crystal; symmetry; experiment; theory; result
PbGe3; Cmcm, #63; -; r²SCAN; density of states within about 0.2 eV of the Fermi level 0.074 states/eV per atom
TiO2-II; Pbcn; TiO2 (phase not stated): thermal conductivity = 8.4 W/(m K) (300 K, not direction-resolved); PBEsol; "lowest optical phonon at the zone centre (negative if imaginary) 145.1 cm⁻¹; mean lattice thermal conductivity at 300 K 7.059 W/(m K); mean lattice thermal conductivity at 300 K with a single isotope of each element 7.085 W/(m K)"
As4Se5; P2_1/m, #11; -; r²SCAN+D3(BJ); "lattice constant a 7.480 Å; lattice constant b 8.240 Å; lattice constant c 8.301 Å; density 4.597 g/cm³; mean distance to the nearest neighbour 2.394 Å; β of the conventional cell 101.3 °"
ZrIrAuZn; I-4m2, #119; -; PET-OMat-S (machine-learned potential); energy of formation -0.51 eV per atom